{"formula": "bare (110)-oriented tungsten surface", "case": "ordered monolayer of the alcohol C10H5F17O (R-OH → RO* + ½ H2, R = 1H,1H,2H,2H-perfluorodecyl), grafting density 2.36 molecules/nm², 1 per simulation cell", "xc": "rev-vdW-DF2", "remark": "this kind of calculation missed its lab check; such tilts were far too large", "tilt of the tails from the surface normal [degrees]": 56}